Calculated properties

Formula & Case & Theory & Remark & Result \\
\hline
gaseous CrCp(CO)2(NO) & - & PBE0-D3(BJ) & - & shortest Cr-C distance (centre to ligand) 1.840 Å; longest Cr-C distance (centre to ligand) 2.214 Å; Cr-N distance (centre to ligand) 1.661 Å; intrinsic atomic orbital charge on the central Cr 0.61 e; Bader charge on the central Cr 1.24 e \\
gaseous Cr(CO)4 & name: tetracarbonylchromium & ωB97X-D3(BJ) & - & shortest Cr-C distance (center to ligand) 1.832 Å; longest Cr-C distance (center to ligand) 1.913 Å; smallest C-Cr-C angle 88 degrees; largest C-Cr-C angle 176 degrees \\
gaseous Cr(CO)3 & - & PBE0-D3(BJ) & a ground state's spin is unsure & shortest Cr-C distance (centre to ligand) 1.951 Å; longest Cr-C distance (centre to ligand) 1.970 Å; intrinsic atomic orbital charge on the central Cr 0.59 e; Bader charge on the central Cr 0.95 e \\
gaseous CrMe2⁺ & sextet, rearranged, cation of: dimethylchromium & ωB97X-D3(BJ) & - & shortest Cr-C distance 2.486 Å \\